Simulation summary

BaScO₂F (P4/mmm, tetragonal) | r2SCAN | electronic contribution to the dielectric constant 3.87 | lowest optical phonon frequency 47 cm⁻¹ | highest optical phonon frequency for q → 0 including the nonanalytic term 655 cm⁻¹ | refractive index for light polarised along the slowest principal axis 2.00 | largest principal Born effective charge of Sc 4.72 e
KCuAu2S2 (P2/c) | r2SCAN | electronic contribution to the dielectric constant 5.80 | lowest optical phonon frequency 28 cm⁻¹ | highest optical phonon frequency for q → 0 including the nonanalytic term 391 cm⁻¹ | frequency ω for in-phase motion of potassium and its periodic copies 75 cm⁻¹
sulfur trioxide (P2₁/c, monoclinic) | r2SCAN | electronic contribution to the dielectric constant 2.43
LiV₂ReO₉ (P-3m1, trigonal) | r2SCAN | electronic contribution to the dielectric constant 3.32 | lowest optical phonon frequency 35 cm⁻¹ | highest optical phonon frequency for q → 0 including the nonanalytic term 1095 cm⁻¹ | refractive index for light polarised along the slowest principal axis 1.90 | largest principal Born effective charge of V 6.38 e